* trigonal MgBe2As2 (space group P-3m1), neutral antisite Be on the Mg sublattice, 45-atom cell: HSE06@PBE calculated width of the largest electronic gap close to E_F 0.950 eV, calculated E_LUMO − E_HOMO 0.950 eV
* Ga4Te3Se (space group P3m1): r²SCAN calculated width of the largest electronic gap close to E_F 0.741 eV, calculated E_LUMO − E_HOMO 0.741 eV
* monoclinic Sc4AlN5 (space group C2/m): HSE calculated width of the largest electronic gap close to E_F 1.237 eV, calculated E_LUMO − E_HOMO 1.237 eV
* arsenic triselenide, neutral antisite Se on the As sublattice (6-fold site) in a sheet, 30-atom cell: GGA-PBE calculated width of the largest electronic gap close to E_F 0.469 eV, calculated E_LUMO − E_HOMO 0.000 eV
* SiGe (space group R3m), Ga substituting for Si (next to 1 Ge and 3 Si), under +0.5% of biaxial strain in the (0001) plane ({111} on the underlying cubic axes), 1 in 16: r²SCAN calculated width of the largest electronic gap close to E_F 0.590 eV, calculated E_LUMO − E_HOMO 0.000 eV [measured: Si0.5Ge0.5 (alloy, amorphous): optical gap 1.43 eV (film, hydrogenated a-Si,Ge:H, about 50 at.% Ge, magnetron sputtered, Tauc plot)]
* cubic InGa3As4 (space group P-43m), neutral interstitial As, 32-atom cell: HSEsol calculated width of the largest electronic gap close to E_F 0.278 eV, calculated E_LUMO − E_HOMO 0.278 eV, net spin magnetization integrated over the cell 1 μB, largest on-site spin moment 0.144 μB [measured: In0.25Ga0.75As (alloy, F-43m): band gap 1.18 eV (film, strained on GaAs, optical measurement)]
* α-potassium bifluoride (space group I4/mcm): HSE03 calculated width of the largest electronic gap close to E_F 9.125 eV, calculated E_LUMO − E_HOMO 9.125 eV
* zincblende gallium arsenide, Si-on-Ga substitution, 1 in 16: GGA-PBEsol calculated width of the largest electronic gap close to E_F 0.362 eV, calculated E_LUMO − E_HOMO 0.000 eV [measured: undoped GaAs (cubic, F-43m): band gap 1.4 eV (298 K)]
* thortveitite-type indium disilicate, Bi-on-Si substitution, 1 in 6: LDA calculated width of the largest electronic gap close to E_F 1.305 eV, calculated E_LUMO − E_HOMO 0.141 eV
* orthorhombic GeSiO4 (space group Pmmm), Ga-on-Ge substitution (site 2 of 2), 1 in 6: r²SCAN calculated width of the largest electronic gap close to E_F 3.901 eV, calculated E_LUMO − E_HOMO 0.000 eV
* rhombohedral In5Al2P7 (space group R3m), neutral interstitial O, 42-atom cell: PBE0@PBE calculated width of the largest electronic gap close to E_F 2.565 eV, calculated E_LUMO − E_HOMO 2.565 eV
* trigonal MgCdTe2 (space group P3m1), S-on-Te substitution (site 4 of 6), 1 in 18: HSE06@PBE calculated width of the largest electronic gap close to E_F 1.743 eV, calculated E_LUMO − E_HOMO 1.743 eV
* orthorhombic BaSnZr2O6 (space group Pmm2), Bi-on-Sn substitution, 1 in 4: r2SCAN+rVV10 calculated width of the largest electronic gap close to E_F 2.083 eV, calculated E_LUMO − E_HOMO 0.737 eV
* Ge3SiO8 (space group Cmmm): HSE calculated width of the largest electronic gap close to E_F 3.766 eV, calculated E_LUMO − E_HOMO 3.766 eV
* monoclinic GeSi2N4 (space group P21/m), C-on-N substitution (site 2 of 4), 1 in 16: HSE06@PBE calculated width of the largest electronic gap close to E_F 2.889 eV, calculated E_LUMO − E_HOMO 2.020 eV, net spin magnetization integrated over the cell 1 μB, largest on-site spin moment 0.222 μB
* trigonal CdZn2Te3 (space group P3m1), neutral interstitial F, 24-atom cell: HSE calculated width of the largest electronic gap close to E_F 1.732 eV, calculated E_LUMO − E_HOMO 0.000 eV
* hexagonal Al2GaB3N3P3 (space group P-62m), Si-on-Al substitution, 1 in 6: r2SCAN+D3(BJ) calculated width of the largest electronic gap close to E_F 0.209 eV, calculated E_LUMO − E_HOMO 0.000 eV
* Ga6P3Sb2As (space group P1), neutral P-on-Ga antisite (site 2 of 3), 48-atom cell: PBE+D3(BJ) calculated width of the largest electronic gap close to E_F 0.272 eV, calculated E_LUMO − E_HOMO 0.272 eV
* 2H-SiC (space group P63mc): PBEsol0 calculated width of the largest electronic gap close to E_F 3.803 eV, calculated E_LUMO − E_HOMO 3.803 eV [measured: band gap 3.2 eV (2H)]
* rhombohedral InAlS3 (space group R32): r²SCAN calculated width of the largest electronic gap close to E_F 2.283 eV, calculated E_LUMO − E_HOMO 2.283 eV
* monoclinic tungsten trioxide (space group P21/c), neutral O vacancy defect (site 2 of 6), 32-atom cell: LDA calculated width of the largest electronic gap close to E_F 0.711 eV, calculated E_LUMO − E_HOMO 0.000 eV [measured: undoped WO3 (monoclinic, P21/c): band gap 2.8 eV]
* cesium silver indium chloride double perovskite, neutral Cs vacancy defect, 30-atom cell: GGA-PBEsol calculated width of the largest electronic gap close to E_F 0.832 eV, calculated E_LUMO − E_HOMO 0.000 eV
* trigonal Cd2SSe (space group P3m1), neutral Se vacancy defect (site 3 of 3), 36-atom cell: HSE06@PBE calculated width of the largest electronic gap close to E_F 1.686 eV, calculated E_LUMO − E_HOMO 1.686 eV
* monoclinic BaB2S4 (space group Cc), neutral interstitial B, 28-atom cell: HSE06@PBE (remark: doubtful) calculated width of the largest electronic gap close to E_F 1.414 eV
* orthorhombic hafnium germanate (space group Pmn21): B3LYP calculated width of the largest electronic gap close to E_F 4.124 eV, calculated E_LUMO − E_HOMO 4.124 eV
* rock-salt KCl (space group Fm-3m): HSE06@PBE calculated width of the largest electronic gap close to E_F 6.591 eV, calculated E_LUMO − E_HOMO 6.591 eV [measured: band gap 8.4 eV (rocksalt)]
* orthorhombic Ga3AlAs4 (space group Amm2): r²SCAN calculated width of the largest electronic gap close to E_F 0.838 eV, calculated E_LUMO − E_HOMO 0.838 eV [measured: Ga0.75Al0.25As (alloy, F-43m): band gap 1.81 eV (film, 300 K, direct, reflectivity)]
* Sn2S3Se (space group Cm), neutral Se vacancy (site 2 of 2), 24-atom cell: HSE06@PBE calculated width of the largest electronic gap close to E_F 1.207 eV, calculated E_LUMO − E_HOMO 1.207 eV
* LiCrAsBr (space group P3m1), neutral As vacancy, 36-atom cell: GGA-PBE calculated width of the largest electronic gap close to E_F 0.444 eV, calculated E_LUMO − E_HOMO 0.444 eV
* γ-indium(III) selenide: PBE0@PBE calculated width of the largest electronic gap close to E_F 2.522 eV, calculated E_LUMO − E_HOMO 2.522 eV [measured: band gap 2.0 eV (γ, approximate)]
* monoclinic In8TeSeS6 (space group Cm), neutral In vacancy defect (site 3 of 6), 32-atom cell: LDA calculated width of the largest electronic gap close to E_F 0.633 eV, calculated E_LUMO − E_HOMO 0.000 eV
* rhombohedral YLuSe2F2 (space group R-3m), Zr-on-Lu substitution, 1 in 4: PBEsol0 calculated width of the largest electronic gap close to E_F 2.043 eV, calculated E_LUMO − E_HOMO 0.000 eV